| Formula | Symmetry | Case | Method | Remark | Result |
|---|---|---|---|---|---|
| gas-phase reaction Ni(CH$_{2}$CHCH$_{2}$)$_{2}$ + HCl → Ni(CH$_{2}$CHCH$_{2}$)Cl + CH$_{3}$CHCH$_{2}$ | - | - | transition-state theory with Eckart tunneling on r²SCAN-D4//ωB97X-D3(BJ) | the same calculation in ωB97M-V missed its lab check on rates | log10 of the rate constant in cm³ molecule⁻¹ s⁻¹ (100 °C, high-pressure limit) -14.5; log10 of the rate constant in cm³ molecule⁻¹ s⁻¹ (200 °C, high-pressure limit) -14.2; log10 of the rate constant in cm³ molecule⁻¹ s⁻¹ (300 °C, high-pressure limit) -13.9; log10 of the rate constant in cm³ molecule⁻¹ s⁻¹ (400 °C, high-pressure limit) -13.7 |
| amorphous In-Ga-Zn oxide (In:Ga:Zn = 3:1:1) | - | O atom (bonded to 3 In; 3.43 Å from the defect) at interstitial H (charge -1; as a hydroxyl; nearest metals In at 2.5 Å, In at 2.6 Å, In at 2.7 Å, Zn at 2.8 Å and In at 2.8 Å) | LAK on r²SCAN geometries | such values missed their lab check; a learned potential made the glass; metals trap two of the electrons, and in HSE06 such forms are almost never as stable as charge +1; includes a lasting rearrangement of the glass | quadrupole coupling C_Q of ¹⁷O 4.55 MHz |
| In$_{2}$O$_{3}$ (amorphous) | - | In atom (bonded to 6 O at 2.06 to 2.32 Å), defect-free, quenched sample 3 | LAK on r²SCAN geometries | such values missed their lab check, which had only other elements; a learned potential made the glass | quadrupole coupling C_Q of ¹¹⁵In -277 MHz |
| Ba-doped tetragonal (P42/nmc) Hf$_{0.5}$Zr$_{0.5}$O$_{2}$ with Ba on 3.12% of cation sites and compensating vacancies on 1.56% of O sites | - | clamped to the polar phase's (001) plane at -2% biaxial strain, in its own lowest orientation, one quasi-random Zr16Hf15BaO63 cell | r²SCAN+rVV10 | the tetragonal cell is distorted, and is tetragonal only on average | volume per cation site 33.16 Å³; mean in-plane stress (positive if tensile) -6.1 GPa |
| Ni$_{5}$Al$_{3}$ | Cmmm | Ni_Al–V_Al defect complex, with the a axis shorter than b | r2SCAN | not checked against measurements; a lower form of the defect may exist | migration volume (along c) 1.4 Å³; Vineyard attempt frequency (along c) 47 THz; magnitude of the saddle's imaginary frequency (along c) 2.6 THz |
| a-Al$_{2}$O$_{3}$ slab with 7.2 surface OH per nm² | - | reaction [C2H3O2]* + WF6 → F* + [C2H3O2]WF5* at a full inhibitor layer of acetic acid (bound by AcOH + OH* → C2H3O2* + H2O; 5.4 per nm²), less one molecule per cell,, 1.11 nm² cell, gas at 10 Pa | transition-state theory on optB88-vdW//r²SCAN+rVV10 | not checked against measurements; one patch of a glass that a learned potential made; the product can fall back, so it assumes a further step that takes 1 s; the reference layer relaxed to a lower form; the slab has a lower form; with estimated vibrations | log10 of the net rate per site in s⁻¹, ignoring competing reactions (250 °C) -12.9; log10 of the net rate per site in s⁻¹, ignoring competing reactions (400 °C) -13.0; log10 of the net rate per site in s⁻¹, ignoring competing reactions (550 °C) -13.0 |
| PtSi (platinum silicide) | Pnma | free-standing [010] nanowire (d = 0.57 nm), 6 atoms per repeat, as Pt3Si3 | RPBE on rescaled r²SCAN geometries | this method missed its lab check on elements' work functions; run without spin, though it may be magnetic | work function 4.53 eV |
| clean (0001) facet of Ru | - | reaction HfCp(NMe2)3 → C11H22HfN3* + H* (by C-H scission; HfCp(NMe2)3 = (cyclopentadienyl)tris(dimethylamido)hafnium) at a full inhibitor layer of 1-hexyne (bound by BuCCH → C6H9* + ½ H2; 6.3 per nm²), 1.57 nm² cell, gas at 10 Pa | transition-state theory on r²SCAN+rVV10 | not checked against measurements; from a constrained structure, not a true saddle; with estimated vibrations | Arrhenius activation energy of the reaction from the adsorbed state (250 °C) 8.52 eV; log10 of the prefactor of the reaction from the adsorbed state in s⁻¹ (250 °C) 8.4; log10 of the rate constant of the reaction from the adsorbed state in s⁻¹ (250 °C) -73.7; log10 of the reaction probability per collision (250 °C) -87.9 |
| the reaction AlH(CH3)2* → AlH(CH3)* + CH3* on Al/Ni-terminated NiAl(110) precovered with 8.5 CO per nm² | - | 0.94 nm² cell | r²SCAN+rVV10//rev-vdW-DF2 | the same calculation in rev-vdW-DF2 missed its lab check on clean surfaces' barriers; it binds differently on the clean surface | energy of the transition state less that on the clean surface, both relative to the gas 1.30 eV |
| clean (111) facet of Cu | - | reaction [C2H3O2]* + Hf(MeCp)2Me(OMe) → Me* + [C2H3O2]Hf(MeCp)2(OMe)* (Hf(MeCp)2Me(OMe) = methoxo(methyl)bis(methylcyclopentadienyl)hafnium) at a full inhibitor layer of acetic acid (bound by AcOH → C2H3O2* + ½ H2; 6.7 per nm²), less one molecule per cell,, 1.48 nm² cell | r²SCAN+rVV10 | an unconfirmed saddle | Bader charge of the reacting Cu atom at the transition state 0.16 e; Bader charge of the reacting O atom at the transition state -1.30 e; Bader charge of the reacting Hf atom at the transition state 2.37 e; Bader charge of the reacting C atom at the transition state -0.50 e |
| free-standing Hf$_{0.5}$Zr$_{0.5}$O$_{2}$ slab (parent phase: polar orthorhombic Pca21, orientation: (100), cation layers: 6) | - | polar axis c, Hf and Zr in alternate planes, with 1 × (O replaced by 2 F) on each face per 26 Å² cell | r²SCAN+rVV10 | not checked against measurements | change from the bulk in the spacing between cation layers 1 and 2 (counted from the polarization's positive face) 0.4 %; change from the bulk in the spacing between cation layers 2 and 3 (counted from the polarization's positive face) 0.3 %; change from the bulk in the spacing between cation layers 3 and 4 (counted from the polarization's positive face) 0.2 %; change from the bulk in the spacing between cation layers 4 and 5 (counted from the polarization's positive face) 0.3 %; change from the bulk in the spacing between cation layers 5 and 6 (counted from the polarization's positive face) 0.4 % |
| bare (100) face of TiN | - | inhibitor layer of hexanethiol (bound by HexSH → C6H13S* + ½ H2), 1.78 nm² cell | RPBE//r²SCAN+rVV10 | r2SCAN+rVV10 missed its lab check on layers' densities and losses | reaction energy per added molecule (from 0 to 0.6 per nm²) -0.11 eV; reaction energy per added molecule (from 0.6 to 1.1 per nm²) -0.09 eV; reaction energy per added molecule (from 1.1 to 1.7 per nm²) 0.09 eV; reaction energy per added molecule (from 1.7 to 2.2 per nm²) 0.05 eV; reaction energy per added molecule (from 2.2 to 3.4 per nm²) -0.33 eV; reaction energy per added molecule (from 3.4 to 3.9 per nm²) 0.14 eV |
| hydroxylated (101) surface of α-cristobalite SiO$_{2}$, 4.9 OH nm⁻², all single silanols | - | reaction O-Si(nPr)Cl2* + H2O → O-SiCl2(OH)* + C3H8 (co-reactant's ligand exchange; following O-H* + Si(nPr)Cl3 → O-Si(nPr)Cl2* + HCl; the grafted Si is bonded to one O of the surface), 1.63 nm² cell | transition-state theory on r²SCAN+rVV10 | this method missed its lab check on barriers; a higher saddle may lie on the way | log10 of the rate of crossing the barrier in s⁻¹ (from the gas at 1 Torr, per free site, 100 °C) -18.0; log10 of the rate of crossing the barrier in s⁻¹ (from the gas at 1 Torr, per free site, 200 °C) -13.9; log10 of the rate of crossing the barrier in s⁻¹ (from the gas at 1 Torr, per free site, 300 °C) -11.3; log10 of the rate of crossing the barrier in s⁻¹ (from the gas at 1 Torr, per free site, 400 °C) -9.4; log10 of the rate constant of crossing the barrier in s⁻¹ (from the adsorbed state, 100 °C) -16.6; log10 of the rate constant of crossing the barrier in s⁻¹ (from the adsorbed state, 200 °C) -10.7 |
| a-In-Zn-O (cation ratio In:Zn = 5:1) | - | In atom (neighbours O at 2.03, 2.09, 2.13, 2.16 and 2.23 Å; H at 2.03 Å; nearest metal In at 3.17 Å; 2.03 Å from the defect) at interstitial H (charge 0; as H on metal; nearest metals In at 2.0 Å, In at 2.1 Å, Zn at 3.1 Å, In at 3.2 Å and In at 3.5 Å) | LAK on r²SCAN geometries | a learned potential made the glass; the structure isn't a minimum in HSE06; the isotropic part lacks core polarization; this form is never the stable one in HSE06 | isotropic ¹¹⁵In hyperfine coupling -315 MHz; principal ¹¹⁵In hyperfine value (smallest in size) -296 MHz; principal ¹¹⁵In hyperfine value (middle in size) -322 MHz; principal ¹¹⁵In hyperfine value (largest in size) -326 MHz |
| perovskite BiAlO3 | - | stress-free, space group R3c, pseudocubic axes a ≤ b ≤ c, single domain at 0 K and fixed strain | PBEsol | not checked against measurements; the cell is polar, so this may be a frozen ferroelectric's response | lowest principal static permittivity 34.2; middle principal static permittivity 63.6; highest principal static permittivity 63.6 |
| In-Ga-Zn oxide (amorphous, 1:3:2 metal atomic ratio) | - | O atom (neighbours Ga at 1.86 Å (which has 4 O), Ga at 1.88 Å (4 O), Zn at 1.95 Å (4 O); 2.41 Å from the defect) at an O vacancy holding one H (charge +1; as H on metal; the missing O was bonded to 2 In, 1 Ga and 1 Zn; nearest metals In at 2.1 Å, In at 2.2 Å, Ga at 2.2 Å, Zn at 2.6 Å and Zn at 3.6 Å) | HSE06 ΔSCF on r²SCAN geometries | not checked against measurements; a learned potential made the glass; without the cell's charged background, about 0.2 eV higher per unit of positive charge | core-level O 1s binding-energy shift (relative to its element's mean in the defect-free film) 0.42 eV |
| In-Ga-Zn oxide (amorphous, 2:2:1 metal atomic ratio) | - | O atom (bonded to 3 In; 2.62 Å from the defect) at interstitial H (charge -1; as H on metal; nearest metals In at 1.9 Å, In at 1.9 Å, Zn at 3.0 Å, Ga at 3.3 Å and In at 3.4 Å) | r2SCAN | not checked against measurements; a learned potential made the glass; usually not the lowest form at this charge; without the cell's charged background, about 0.2 eV higher per unit of positive charge; with the core hole its sign may differ | initial-state O 1s binding-energy shift (relative to its element's mean in the defect-free film) -0.43 eV; initial-state O 1s binding-energy shift (relative to the same atom without the defect) -0.20 eV |
| diamond cubic Si | Fd-3m | interstitial Mn, charge 0, spin 3/2, about C3v symmetry, nucleus: Si with 4 Si at 2.32 to 2.35 Å, 4.8 Å from the atom with the most spin | DD-PBE0 on HSE06 geometries | the isotropic part lacks core polarization | isotropic ²⁹Si hyperfine coupling a -8.10 MHz; axial ²⁹Si hyperfine coupling b (A∥ = a + 2b) -1.18 MHz |
| nitrogen-on-oxygen substitutional defect in Ga$_{2}$O$_{3}$ (amorphous) | - | mean over sites, Fermi level at the conduction band minimum, against ½N2 and ½O2 | r2SCAN | a learned potential made the glass; not checked against measurements, and a related check on crystals missed; a single hole may be bound too weakly | formation energy (charge 0) 4.63 eV |
| bare CoSi2(111), ending in a Si-Co-Si trilayer | - | surface Si atom (bonded to H, 3 Co and 3 Si; level with the adsorbate-free surface's top heavy atom) beside reacted AlHMe2 (split into CH3Al (on Co and Si), H (on Co and Si) and CH3 (on Si)), coverage 0.91 per nm² | PBEsol ΔSCF on r²SCAN+rVV10 geometries | its lab check passed, but had no case like this; other products may be lower | core-level Si 2p3/2 binding energy (from the Fermi level, calibrated to one measured line) 99.17 eV; core-level Si 2p3/2 binding-energy shift (relative to the substrate's own line) -0.40 eV |
| monoclinic hafnia | P2$_{1}$/c | aluminum at the hafnium position, charge +1, no free-carrier scattering, averaged over directions | r²SCAN + T-matrix and Boltzmann transport | this method missed its lab check on dopants that give free carriers; the defect's scattering is probably a little low; the host's anharmonic force constants fit less well than usual | threshold defect concentration (lowering the lattice thermal conductivity at 300 K by 10%) 2.1e+19 cm⁻³; threshold defect concentration (lowering the lattice thermal conductivity at 300 K by 50%) 3.3e+20 cm⁻³ |
| decomposition of surface-bound MoOBr$_{3}$ to surface-bound MoOBr$_{2}$ and bromine adatom on Mo(111) | - | - | harmonic transition-state theory on r²SCAN+rVV10//rev-vdW-DF2 | the same calculation in rev-vdW-DF2 missed its lab check on barriers | log10 of the forward rate constant in s⁻¹ (200 °C) 12.2; log10 of the forward rate constant in s⁻¹ (300 °C) 12.2; log10 of the forward rate constant in s⁻¹ (400 °C) 12.2; log10 of the backward rate constant in s⁻¹ (300 °C, per site at unit coverages) -4.6 |
| gaseous Si(vinyl) | - | name: vinylsilicon | ωB97X-D3(BJ) | - | Hirshfeld charge on the Si atom 0.17 e; Hirshfeld charge on the vinyl ligand -0.17 e; Hirshfeld spin population on the Si atom 0.75; Hirshfeld spin population on the vinyl ligand 0.25 |
| gaseous InCl2(dmae) | - | name: dichloro(2-dimethylaminoethoxo)indium | binary-encounter-Bethe (BEB) theory on Hartree-Fock orbitals with an ωB97M-V threshold | not checked against measurements | peak total electron-impact ionization cross section 22.5 Å²; electron energy at the peak of the ionization cross section 80 eV |